Computed values

With r2SCAN on HSE06 geometries, we obtain for an interstitial N atom (Nᵢ) in α-Al₂O₃ (space group R3̄c, rhombohedral) (charge +2, spin 1/2, about C1 symmetry, nucleus: Al with 6 O at 1.84 to 2.03 Å, 2.6 Å from the atom with the most spin) (remark: a lower, rearranged state exists) an e²qQ/h of ²⁷Al of 4.68 MHz and a local spin population from Voronoi analysis of 0.005 electrons.

With hybrid DFT (HSE06), we obtain for a N antisite on the Al site (N_Al) in AlN (aluminum nitride) (charge +1, spin 1/2, about Cs symmetry, nucleus: Al with 4 N at 1.86 to 1.98 Å, 2.85 Å from the atom with the most spin, mean of 2 alike) an e²qQ/h of ²⁷Al of 7.96 MHz, a quadrupolar asymmetry parameter ηQ of 0.55, a local spin population from Voronoi analysis of 0.007 electrons, a l = 0 projected spin population in the atom's PAW sphere of 0.001 electrons, a p-projected spin magnetization within the atom's PAW sphere of 0.002 electrons and a d-orbital spin population in the atom's PAW sphere of 0.001 electrons.

With r2SCAN on HSE06 geometries, we obtain for Al on Si's site next to interstitial H in alpha-quartz SiO2 (space group P3221) (charge +1, spin 1/2, about C1 symmetry, nucleus: Al with 4 O at 1.66 to 1.83 Å, part of the defect, 1.76 Å from the atom with the most spin) (remark: HSE06, which gave the structure, may spread the hole too far) an e²qQ/h of ²⁷Al of -14.0 MHz and a local spin population from Voronoi analysis of -0.011 electrons.